Q: What does HSE06 give for Ga5Al2Sb7 (I-4m2) (-2.4% uniaxial strain along [001])?
A: The lattice constant a is 4.383 Å, the lattice constant c is 41.92 Å, the density is 5.177 g/cm³, the mean distance to the nearest neighbour is 2.653 Å, the shortest distance from Sb to its first shell of neighbours is 2.651 Å and the longest distance from Sb to its first shell of neighbours is 2.660 Å.

Task: estimate the HSE06 result for Al2RuTi (F-43m, no. 216) (+1.5% (111) biaxial strain).
Answer: lattice constant a 6.136 Å, density 5.836 g/cm³, mean distance to the nearest neighbour 2.609 Å, shortest distance from Ti to its first shell of neighbours 2.599 Å, longest distance from Ti to its first shell of neighbours 2.676 Å and strain normal to the (111) plane -0.751 %

Q: What does HSE06 give for NaB6C (Amm2) (+2% biaxial strain in the (001) plane)?
A: The lattice constant a is 4.829 Å, the lattice constant b is 9.665 Å, the lattice constant c is 5.659 Å, the density is 2.511 g/cm³, the mean distance to the nearest neighbour is 1.760 Å and the shortest distance from B to its first shell of neighbours is 1.593 Å.

Task: estimate the r2SCAN result for MoReS2Te2 (Imm2) (+1.6% biaxial strain in the (001) plane).
Answer: lattice constant a 7.138 Å, lattice constant b 7.468 Å, lattice constant c 10.11 Å, density 7.417 g/cm³, mean distance to the nearest neighbour 2.498 Å and shortest distance from Te to its first shell of neighbours 2.794 Å

Task: estimate the HSE06 result for Ga2S2Te (I4_1md, no. 109) (-1% (110) biaxial strain).
Answer: lattice constant a 7.133 Å, lattice constant c 10.15 Å, density 4.259 g/cm³, mean distance to the nearest neighbour 2.344 Å, shortest distance from Ga to its first shell of neighbours 2.290 Å and longest distance from Ga to its first shell of neighbours 2.559 Å

Task: estimate the r2SCAN result for Ga7NP3As3 (R3m, no. 160) (at p = 4.5 GPa).
Answer: lattice constant a 3.779 Å, lattice constant c 64.82 Å, density 5.093 g/cm³, mean distance to the nearest neighbour 2.266 Å, shortest distance from P to its first shell of neighbours 2.313 Å and longest distance from P to its first shell of neighbours 2.321 Å

Task: estimate the r2SCAN result for BiCu6SbSe8 (Amm2, no. 38) (+1.2% (001) biaxial strain).
Answer: lattice constant a 8.238 Å, lattice constant b 8.151 Å, lattice constant c 11.10 Å, density 5.989 g/cm³, mean distance to the nearest neighbour 2.432 Å and shortest distance from Sb to its first shell of neighbours 2.663 Å

Q: What does r2SCAN give for Ni5Cu5Co2 (C2/m, no. 12) (-0.75% (001) biaxial strain)?
A: The lattice constant a is 10.53 Å, the lattice constant b is 3.424 Å, the lattice constant c is 8.063 Å, the density is 9.263 g/cm³, the mean distance to the nearest neighbour is 2.442 Å and the shortest distance from Cu to its first shell of neighbours is 2.442 Å.